Computed values

orthorhombic Al3AsSb2 (010) (space group Imm2), film 19.1 angstroms in thickness
functional: rSCAN
ionization potential: 5.18 eV

orthorhombic Ge2PBr (space group Pmn2_1), nanosheet, number of layers: 1
functional: LDA
ionization potential: 5.52 eV

B2NP, (11-20)-oriented film, film thickness ~7 Å, plane indexed on the ordered lattice
functional: PBEsol
ionization potential: 5.02 eV

orthorhombic BAl2P2As (100) (space group Imm2), film 9.2 angstroms in thickness
functional: SCAN
ionization potential: 5.74 eV